At the r2SCAN+SOC level, SrLaAuIn in F-43m shows an electronic density of states near the Fermi level (within about 0.2 eV) of 0.715 states/eV per atom and a mean Fermi speed of 4.371 10⁵ m/s.
According to HSE06, Sc4Au3Al in R-3m (at 3 GPa) has an electronic density of states near the Fermi level (within about 0.2 eV) of 0.430 states/eV per atom.
According to r2SCAN+SOC, TaSb2 in Immm has an electronic density of states near the Fermi level (within about 0.2 eV) of 0.764 states/eV per atom.
At the PBEsol level, In4NP3 in R3m (+2% biaxial strain in the (0001) plane) (remark: doubtful: the average over energy may be far from the value at the Fermi level itself, and can even change the other way) shows an electronic density of states near the Fermi level (within about 0.2 eV) of 0.058 states/eV per atom.
At the MS-PBEl level, Ru4NiPdAl4 in Amm2 (-1% uniaxial strain along [001]) shows an electronic density of states near the Fermi level (within about 0.2 eV) of 1.001 states/eV per atom.
According to MGGAC, BaAuGe2 in R-3m has an electronic density of states near the Fermi level (within about 0.2 eV) of 0.284 states/eV per atom and a mean Fermi speed of 6.954 10⁵ m/s.
At the optB86b-vdW level, Zr2RuIn in P4/mmm (on the lattice of Zr2FeIn) shows an electronic density of states near the Fermi level (within about 0.2 eV) of 0.834 states/eV per atom.
According to PBEsol, BaCu2As2 in P4/nmm has an electronic density of states near the Fermi level (within about 0.2 eV) of 0.382 states/eV per atom.
At the TM level, BaMgPt2Si in I-4m2 shows an electronic density of states near the Fermi level (within about 0.2 eV) of 0.569 states/eV per atom.
At the BEEF-vdW level, NbPS in Immm shows an electronic density of states near the Fermi level (within about 0.2 eV) of 0.614 states/eV per atom.
According to HISS, Cu2NiO2 in R-3m (remark: doubtful: it relaxed to a cell whose proportions differ from the given one's by over 8%) has an electronic density of states near the Fermi level (within about 0.2 eV) of 0.165 states/eV per atom, a spin polarization near E_F of 81.21 % and a largest single-site spin moment (m_max) of 1.729 μB.
At the optB88-vdW level, Zr2Mo3Ir in R-3m (+4.5% shear strain between [11-20] and [1-100]) shows an electronic density of states near the Fermi level (within about 0.2 eV) of 0.802 states/eV per atom, a ΔE vs. the undeformed cell of 6.882 meV atom⁻¹ and a shear stress component of 2.649 GPa.
According to rVV10, Ni5PTe2 in I4/mmm (on the lattice of Ni5AsTe2) has an electronic density of states near the Fermi level (within about 0.2 eV) of 0.786 states/eV per atom.
At the optB88-vdW level, CdCo2P2 in I4/mmm (+1.5% biaxial strain in the (100) plane) shows an electronic density of states near the Fermi level (within about 0.2 eV) of 0.707 states/eV per atom, a ΔE vs. the undeformed cell of 3.983 meV atom⁻¹ and a ⟨σ_∥⟩ (tension positive) of 3.051 GPa.
According to HSE12s, W2B3 in Imm2 has an electronic density of states near the Fermi level (within about 0.2 eV) of 0.215 states/eV per atom.
At the HSE06 level, VPd in P4/nmm shows an electronic density of states near the Fermi level (within about 0.2 eV) of 0.714 states/eV per atom.
At the LAK level, Ga2Al2BSb5 in R3m shows an electronic density of states near the Fermi level (within about 0.2 eV) of 0.028 states/eV per atom.
According to r2SCAN, Ti2NbV2Fe in C2/m (-1.5% biaxial strain in the (100) plane) (remark: doubtful: the average over energy may be far from the value at the Fermi level itself, and can even change the other way) has an electronic density of states near the Fermi level (within about 0.2 eV) of 0.808 states/eV per atom.
According to optB86b-vdW, Pb2CuAuO4 in P4/mmm (on the lattice of Ba2CuAuO4) has an electronic density of states near the Fermi level (within about 0.2 eV) of 0.532 states/eV per atom.
At the PBEsol+D3(BJ) level, Ag4Zn2InGa in Cmmm shows an electronic density of states near the Fermi level (within about 0.2 eV) of 0.265 states/eV per atom.
According to LAK, ZrPd3Au2 in Cmmm has an electronic density of states near the Fermi level (within about 0.2 eV) of 0.325 states/eV per atom.
According to HSE06, Mg3ZrCu4 in Im-3m has an electronic density of states near the Fermi level (within about 0.2 eV) of 0.647 states/eV per atom.
At the r2SCAN+D3(BJ) level, Sc2C in P-3m1 shows an electronic density of states near the Fermi level (within about 0.2 eV) of 0.753 states/eV per atom and a mean Fermi speed of 2.214 10⁵ m/s.
According to rev-vdW-DF2, Rb3AgTe in P63/m (on the lattice of Cs3AgTe) (remark: doubtful) has an electronic density of states near the Fermi level (within about 0.2 eV) of 0.418 states/eV per atom.
At the LDA level, Rh3NiGa2 in P-3m1 shows an electronic density of states near the Fermi level (within about 0.2 eV) of 1.121 states/eV per atom and a largest single-site spin moment (m_max) of 0.000 μB.
At the optB86b-vdW level, SrRu2GeAs in I4mm shows an electronic density of states near the Fermi level (within about 0.2 eV) of 0.525 states/eV per atom.
At the HSE06 level, Sc4InSnC2 in P-6m2 shows an electronic density of states near the Fermi level (within about 0.2 eV) of 0.202 states/eV per atom.
At the HSE12 level, Ta4AgPd5 in Cmmm shows an electronic density of states near the Fermi level (within about 0.2 eV) of 0.434 states/eV per atom.
According to PBEsol, IrSi2 in I4/mcm has an electronic density of states near the Fermi level (within about 0.2 eV) of 0.288 states/eV per atom, a G_VRH of 83.01 GPa, a Hill Young's modulus E_H of 220.7 GPa, an elastic stiffness c11 of 389.4 GPa, an elastic stiffness c12 of 140.9 GPa and an elastic stiffness c13 of 111.2 GPa.
According to PBEsol, In2SnBi2 in C2/m (+1% biaxial strain in the (100) plane, other dimensions held) (remark: doubtful) has an electronic density of states near the Fermi level (within about 0.2 eV) of 0.462 states/eV per atom.
At the LDA level, CsZn4BiAs2 in P4/mmm (+2% uniaxial strain along [001]) shows an electronic density of states near the Fermi level (within about 0.2 eV) of 0.199 states/eV per atom, a ΔE vs. the undeformed cell of 1.532 meV atom⁻¹ and a σ (uniaxial, tension positive) of 0.681 GPa.
At the r2SCAN level, Nb6GaBi in Pm-3 shows an electronic density of states near the Fermi level (within about 0.2 eV) of 1.330 states/eV per atom.